Simulation summary

Task: estimate the rev-vdW-DF2 result for the step in which adsorbed Sc(CH3)I2 and adsorbed H react to give adsorbed ScI2 and adsorbed CH4 on Al/Sc-terminated Al3Sc(111) (remark: the saddle is only one stage's, and another may be higher; DFT didn't follow the whole path).
Answer: d_TS(Sc-C), breaking bond 2.32 Å, forming C-H bond distance at the TS 1.60 Å, magnitude of the imaginary frequency at the transition state in the rigid-slab approximation 1005 1/cm, Bader charge on the adsorbate in the transition state (net) -0.65 e and zero-point vibrational energy correction to the forward reaction barrier -0.01 eV

Task: estimate the rev-vdW-DF2 result for the reaction Sc(Cp)* + H* → Sc* + CpH* on Sc/Si-terminated ScSi(010) (axes c < a < b) (remark: the saddle is only one stage's, and another may be higher; DFT didn't follow the whole path).
Answer: d_TS(Sc-C), breaking bond 2.96 Å, forming C-H bond distance at the TS 1.17 Å, magnitude of the imaginary frequency at the transition state in the rigid-slab approximation 42 1/cm, Bader charge on the adsorbate in the transition state (net) -0.65 e and zero-point vibrational energy correction to the forward reaction barrier 0.04 eV